First-principles data

Within r2SCAN, orthorhombic CoTeBr [#59] is found to have a magnetic moment per atom of 0.04 μ_B/atom.
Within r²SCAN+SOC, a neutral vacant zinc site (Vac(Zn)) (next to 2 Ni and 8 Zn) in triclinic HfNiZn11 [#2] (26-atom supercell) is found to have a density of states within about 0.4 eV of the Fermi energy of 0.340 states/eV per atom.
A neutral Pd vacancy (site 2 of 2) in PtPd4Cu3 [Pmma] (32-atom cell, from the pure elements) was studied in PET-MAD-S 1.6 (machine-learned potential), where its formation energy E_f equals 1.37 eV.
A substitutional zirconium impurity (Zr(W)) (12-fold site) in A15 W (site fraction 1/32) was studied in GAM, where its density of states within about 0.4 eV of the Fermi energy equals 0.468 states/eV per atom.
Within MACE-MPA-0+D3(BJ) (machine-learned potential), RbCrF6 [R-3] (remark: doubtful) is found to have a V/N of 18.2 Å3/atom.
Within PBEsol, a neutral Pt vacancy (site 3 of 5) in Y3Pt12Ga [P4/mmm] (32-atom cell, from the pure elements) is found to have a formation energy E_f of 1.96 eV.
A neutral vacant gallium site (Vac(Ga)) (site 3 of 4) in triclinic Ga4AlP2As3 [#1] (30-atom supercell) was studied in LDA, where its theoretical maximum gap around the Fermi energy equals 0.858 eV and its theoretical HOMO-LUMO energy gap ΔEHL equals 0.000 eV.
monoclinic IrIn [#12] was studied in HSE06, where its density of states within about 0.2 eV of the Fermi energy equals 0.390 states/eV per atom.
a monoclinic In3Ga2As5(100) slab [#5] (d_slab = 4.7 Å) was studied in r2SCAN, where its E_vac − EF equals 4.34 eV.
Within optB88-vdW, a neutral vacant arsenic site (Vac(As)) (8-fold site) in tetragonal Ti2SiAs3 [#115] (48 atoms per supercell, pure elements as reference) (remark: doubtful: it includes the strain energy of another functional's geometry) is found to have a formation energy E_f of 0.88 eV.
Within HSE06, neutral copper at an interstitial site (Cu(i)) in monoclinic VSbO5 [#15] (28-atom supercell) is found to have a theoretical HOMO-LUMO energy gap ΔEHL of 0.000 eV.
Within HSE03, a two-dimensional crystal of monoclinic AgCrP2S6 [#13] (1-layer-thick film) (remark: not the ground state) is found to have an electron affinity of 4.53 eV.
Within LDA, an arsenic substitutional on phosphorus (As(P)) in tetragonal BSi2P [#122] (site fraction 1/16) is found to have a theoretical maximum gap around the Fermi energy of 0.306 eV and a theoretical HOMO-LUMO energy gap ΔEHL of 0.306 eV.
Within LDA, a neutral Sr vacancy in SrAl12 [I4/mmm] (52-atom cell) is found to have a density of states within about 0.4 eV of the Fermi energy of 0.419 states/eV per atom.
Within r²SCAN+rVV10, the neutral barium self-interstitial (Ba(i)) in trigonal Ba2Sr7 [#164] (36-atom supercell) is found to have a density of states within about 0.4 eV of the Fermi energy of 1.378 states/eV per atom.
Within WC, triclinic RbLiSnBr3Cl3 [#1] is found to have a theoretical bandgap energy of 2.32 eV.
a monoclinic TiPd(010) slab [#11] (d_slab = 6.8 Å) was studied in MS-PBEl, where its theoretical bandgap energy equals 0.00 eV.
Within HSE06, a rhombohedral ZnNbF6(11-20) slab [#148] (d_slab = 10.5 Å) is found to have a theoretical lowest direct bandgap of 0.313 eV.
Within r²SCAN+rVV10, a neutral vacant phosphorus site (Vac(P)) (site 1 of 5) in monoclinic B6P5As [#8] (24-atom supercell) is found to have a total spin magnetic moment of the cell of 1 Bohr magnetons and a largest atomic spin magnetic moment of 0.334 Bohr magnetons.
Within PBEsol, the (101) surface of AcOBr [P4/nmm] (11.1 Å film) is found to have an electron affinity of 1.11 eV.
A platinum substitutional on rhodium (Pt(Rh)) (site 1 of 2) in tetragonal Ti2CrRh2CoAl2 [#115] (site fraction 1/8) was studied in PBEsol+DMFT, where its largest screened d-shell local moment in the paramagnetic phase equals 2.040 Bohr magnetons and its max. instantaneous d moment equals 2.700 Bohr magnetons.
A cesium substitutional on barium (Cs(Ba)) (site 2 of 3) in hexagonal Ba4Ta2O9 [#176] (site fraction 1/8) was studied in r2SCAN, where its theoretical maximum gap around the Fermi energy equals 4.229 eV and its theoretical HOMO-LUMO energy gap ΔEHL equals 0.000 eV.
Within r2SCAN, a tin substitutional on magnesium (Sn(Mg)) in tetragonal Mg2WPd9 [#123] (site fraction 1/8) is found to have a density of states within about 0.4 eV of the Fermi energy of 0.550 states/eV per atom.
Within SevenNet-l3i5 (machine-learned potential), cubic K4Ba4Hg4BiSb3 [#215] is found to have a polycrystalline transverse sound velocity of 1.035 km/s and a Debye temperature from elastic constants of 102.7 K.